{"compound": "Ga4PN3", "space_group": "Pm-3m", "method": "r2SCAN+SOC", "remark": "doubtful: the cell and its end members may not have kept one structure", "energy of mixing from GaN and GaP in the Fm-3m structure [meV/atom]": 407.1}